Sc₂YLa₃O₆ (C2/m), uniaxial strain ε = +1% along [001] / r2SCAN meta-GGA / a 6.652 Å / unit-cell parameter b 11.45 Å / c lattice constant 6.711 Å / theoretical density 4.779 g/cm³ / mean nearest-neighbour (NN) spacing 2.159 Å / minimum first-shell distance around Y 2.149 Å
C₆H₆In₂F₂O₄ (P1̄), under 0.5 GPa pressure / r2SCAN+D3(BJ) / distance from C to its farthest first-shell neighbor 1.396 Å / volume strain εV -2.420 %
C3H6N8 (P-1), at 1 GPa / rVV10 (remark: without LO-TO splitting) / highest Γ-point phonon frequency 3378 cm-1
Ga₂MgO₄ (Cmce) / DFT (PBEsol) / bulk modulus K 126 GPa [lab value: Ga2MgO4 (spinel, Fd-3m): bulk modulus 192 GPa (single crystal, 298 K, calculated from measured stiffnesses)]
PbHgCu₂S₃Se (P1), ordered, space group P1, 50% unlike pairs / r2SCAN meta-GGA / average DOS within approximately ±0.4 eV of the Fermi level 0.382 states/eV per atom / energy relative to the ordered Cm structure 1.850 meV atom⁻¹
Ga₄Ir₂Mn (R3̄m) / PBEsol+DMFT / maximum PM-phase persistent d-shell moment 3.112 μ_B / instantaneous d-shell moment (maximum over sites) 3.341 μ_B
TaTiO₄ (P2/c) / r2SCAN+rVV10 / average DOS within approximately ±0.4 eV of the Fermi level 0.282 states/eV per atom / near-EF spin polarization 93.62 % / highest spin moment of any atom 0.836 μ_B
InBiCu₂Se₄ (I4̄2m) / r2SCAN meta-GGA / lowest photon energy hν with α ≥ 10 μm⁻¹ 1.469 eV / reflectivity at 589 nm 36.24 % / refractive index at a wavelength of 589 nm 3.518 / extinction coefficient κ (λ = 589 nm) 1.288 / refractive index at a wavelength of 193 nm 1.549 / extinction coefficient κ (λ = 193 nm) 1.525